TiVSi4 (space group #22) by PET-MAD-S 1.6 (machine-learned potential) -> formation energy -0.48 eV/atom
ordered Ga0.5Al1.5O3 (space group #146) by GGA-PBEsol -> length of lattice vector a 4.832 Å, unit-cell parameter c 13.12 Å, mass per unit volume 4.631 g/cc, mean distance to the closest neighbouring atom 1.873 Å, average distance from Al to its 6 nearest neighbors 1.921 Å
NiAl3 (space group #12), (010) facet, 5.6 Å thin film by rev-vdW-DF2 -> computed E_g 0.00 eV [measured: bulk NiAl3 (Pnma): band gap 0 eV (metallic, no gap)]
In4N3Sb (space group Pmm2) by PET-MAD-S 1.6 (machine-learned potential) -> V/N 19.0 Å³ per atom
MoTe4Br (space group #2) by HSE06@PBE -> computed E_g 1.21 eV
Ti3AlCrN5 (space group #8) by r2SCAN meta-GGA -> density of states within about 0.4 eV of the Fermi energy 0.334 states/eV per atom, spin polarization around the Fermi energy -5.30 %, maximum site-projected spin moment 2.062 μB, mixing energy relative to Ti3Cr2N5 and Ti3Al2N5 in the C2/m structure 2.339 meV per atom
thortveitite-type In2Ge2O7 (space group C2/m) by PBE0@PBE -> computed E_g 4.45 eV [measured: band gap 4.43 eV]
AlGaSb2 (space group P-4m2) by GGA-PBEsol -> V/N 28.8 Å³ per atom
TiRuNb2O8 (space group #21) by MACE-MPA-0 (machine-learned potential) -> max. Γ phonon freq. (computed cell) 633.5 cm^-1
In2AlPAs2 (space group Cm) by PBE+D3(BJ) -> average electron effective mass 0.04 mₑ
α-Ti, H_{i} (q = 0) defect, calculated in a cell of 36 atoms by GGA-PBE (remark: doubtful: the result may have an error that comes from the set-up or the analysis) -> density of states within about 0.4 eV of the Fermi energy 1.245 states/eV per atom
ordered Hf0.75Ti0.25O2 (space group #121) by GGA-PBEsol -> ε_s 47.6